Compound & Space group & System & Method & Remark & Result \\
\hline
AlN (aluminum nitride) & - & complex formed by Zr replacing Al and S replacing N (ZrAl–SN), charge -1, spin 1/2, about C1 symmetry, nucleus: Al with 4 N at 1.82 to 1.91 Å, 3.12 Å from the atom with the most spin & HSE06 & the ground state is unsure; the isotropic part lacks core polarization & principal ²⁷Al hyperfine coupling of smallest magnitude 6.44 MHz; intermediate-magnitude principal value of the ²⁷Al hyperfine tensor 7.11 MHz; largest-magnitude principal value of the ²⁷Al hyperfine tensor 9.86 MHz \\
rutile germanium oxide & P4$_2$/mnm & Ag replacing Ge (AgGe), net magnetization 0 μB (q = +1), 1 μB (q = 0), metastable geometry for q = +1 & HISS & such values missed their lab check & emission FWHM at 0 K for electron capture in charge state +1 0.67 eV \\
bare, unpassivated (110) InP & - & Zn atom (in C2H5Zn; bonded to C, and to P of the surface) of the adsorbed product of the step ZnEt2 → ZnEt* + Et*, 0.68 nm⁻² coverage & r2SCAN ΔSCF on r2SCAN+rVV10 geometries & its lab check passed, but had no case like this; its calibration, in a metal, may not carry over; the product may have lower forms & Zn 2p3/2 core ionization energy (relative to the vacuum level of the surface with no adsorbate, calibrated using one experimental peak) 1027.53 eV \\
AlAs (aluminum arsenide) & - & Ti replacing Al (TiAl), μ$_{tot}$(q = +1) = 0 μB, μ$_{tot}$(q = 0) = 1 μB & HSE06 & - & transition level ε(+1/0) measured from the VBM 0.65 eV; transition level ε(+1/0) measured down from the CBM 1.44 eV \\
polar Pca2₁ HfO$_2$ with cation-site fractions of 6.25% Y and 6.25% V & - & σ = 0, Hf$_{28}$Y$_2$V$_2$O$_{64}$ SQS (one configuration), homogeneous P reversal through P4_2/nmc & LDA & the same calculation in r2SCAN+rVV10 missed its lab check; the tetragonal structure is distorted; real films switch at far lower fields & forward-switching intrinsic E$_c$, from the steepest gradient of the energy–polarization path 10.7 MV/cm; homogeneous-switching coercive field from the path's steepest slope, backward 14.6 MV/cm \\
low-density a-InGaZnO$_4$ (ρ = 5.24 g/cm³) & - & O atom (neighbours Ga at 1.89 Å (which has 4 O), In at 2.25 Å (5 O), In at 2.29 Å (5 O), In at 2.36 Å (5 O); 2.66 Å from the defect) at an O vacancy (charge +2; the missing O was bonded to 1 In, 1 Ga and 1 Zn; nearest metals In at 2.2 Å, Zn at 2.7 Å, Ga at 2.8 Å, Zn at 3.0 Å and Zn at 3.2 Å), spectral broadening 1 eV, measured ZnO peak used as the energy calibration standard & r2SCAN with half a core hole & not checked against measurements; a learned potential made the glass & maximum cross-section σ$_{max}$ of the 1st of 3 O K-edge absorption peaks 1.01 Mb; absolute height of the 2nd of 3 peaks in the oxygen K-edge absorption spectrum 0.77 Mb; σ$_{peak}$ (O K-edge XAS, peak 3 of 3) 0.89 Mb \\
rock-salt TiN & Fm-3m & vanadium (V, which isn't a vacancy) on Ti's site next to a vacancy of Ti, in the lowest form on its migration path & r²SCAN & not checked against measurements & on-site magnetic moment of the solute 1.5 Bohr magnetons; change in total magnetic moment due to the defect 1.4 Bohr magnetons \\
Cl-doped ZnTe (F-43m, 5.6×10²⁰ cm⁻³, 3.12% of Te sites substituted) & - & periodically arranged neutral impurities, cell dimensions from r2SCAN+rVV10 for the undoped crystal, no spin-orbit interaction & LAK on r2SCAN geometries & not checked against measurements; its carriers are neither clearly free nor bound; the conduction band edge is ill-defined & conduction band edge shift ΔE$_c$ on doping (lowest split level) -0.366 eV; spectral weight of the lowest sublevel of the split CBM 54 %; dopant-induced shift of the second-lowest CBM sublevel 0.118 eV; fraction of conduction-band-edge spectral weight in the second lowest of the split levels 41 % \\
Hf diffusion along the (10$\bar{1}$1)[1$\bar{2}$10] symmetric tilt grain boundary in hcp Ru & - & - & r²SCAN & this method missed its lab check & segregation energy from the Ru lattice interior, most stable bulk site as reference (negative = stable segregation) -0.52 eV \\
conversion of 5 gaseous Ti(N(CH$_3$)$_2$)4 and 2 gaseous Si$_2$Cl$_6$ into solid Ti$_5$Si$_4$, 20 gaseous CH$_3$NCH$_2$, 4 gaseous H$_2$ and 12 gaseous HCl & - & - & r2SCAN+rVV10//rev-vdW-DF2 & this method missed its lab check, putting depositions too far uphill & electronic energy change of the reaction, ΔE 37.89 eV; reaction Gibbs energy at 200 °C with all gaseous species at partial pressures of 1 bar 14.75 eV; reaction Gibbs energy at 300 °C with all gaseous species at partial pressures of 1 bar 10.64 eV; reaction Gibbs energy at 400 °C with all gaseous species at partial pressures of 1 bar 6.51 eV \\
amorphous In-Zn mixed oxide with a molar In-to-Zn ratio of 1:2 & - & In atom (bonded to 6 O; 2.83 Å from the defect) at interstitial H (charge -1; as a hydroxyl; nearest metals Zn at 2.3 Å, Zn at 2.5 Å, In at 2.6 Å, In at 2.6 Å and In at 2.8 Å) & r²SCAN & not checked against measurements; a learned potential made the glass; it may ionize in a larger cell; metals trap two of the electrons, and in HSE06 such forms are almost never as stable as charge +1; includes a lasting rearrangement of the glass; without the cell's charged background, about 0.2 eV higher per unit of positive charge; with the core hole its sign may differ & In 1s binding energy shift without final-state effects, relative to the In average in the defect-free film 0.05 eV; initial-state indium 1s core-electron binding energy minus that of the same atom without the defect 0.24 eV \\
amorphous In-Ga oxide (In:Ga = 3:1) & - & O atom (bonded to 3 In and 1 Ga at 1.88 to 2.33 Å), defect-free, quenched sample 5 & LAK on r2SCAN geometries & such values missed their lab check; a learned potential made the glass & NQCC C_Q for ¹⁷O -2.28 MHz \\
monoclinic ZrO2 & P21/c & Y on Zr's site next to interstitial H, charge -1, spin 1/2, about C1 symmetry, nucleus: Zr with 7 O at 2.03 to 2.29 Å, 3.32 Å from the atom with the most spin & PBEsol on HSE06 geometries & this charge is never the stable one & Voronoi spin population of the atom 0.052 electrons \\
a shorted capacitor of polar (Pca21) ZrO2 (001) between Mo(110) electrodes & - & 8 cation planes thick, bcc Mo strained to fit the film, abrupt single-domain model, polarization counted from cubic fluorite, with 1/2 O removed and 1/2 F added for each outermost cation at its top interface, polarized away from the top interface, planes counted from the interface that the polarization points away from & r2SCAN+rVV10 & not checked against measurements & layer-resolved density of states at E$_F$ for cation layer 7 0.0082 per eV per cation; layer-resolved density of states at E$_F$ for cation layer 8 0.16 per eV per cation \\
otherwise H-terminated Ge(110) & - & band of the bend of GeH bonded to three Ge (4 modes per cell) beside the reacting site before the step H2S(g) → SH* + H* (at two bonded surface atoms (bare Ge and bare Ge)), simulation cell of 1.4 nm² & rev-vdW-DF2 & not checked against measurements & infrared band strength per cell for out-of-plane polarisation 2.6 km/mol \\
the gas-phase ligand exchange W(CH3)F5 + Al(CH3)3 → W(CH3)2F4 + Al(CH3)2F & - & - & ωB97X-D3(BJ) (ωB97X-V for some structures) & - & entropy change at 298 K and 1 bar from the separated reactants to the singlet activated complex of step 2 of 2 -194.7 J/(mol K); zero-point correction to the barrier measured from the separated reactants for step 2 of 2 on the singlet pathway 8.8 kJ/mol \\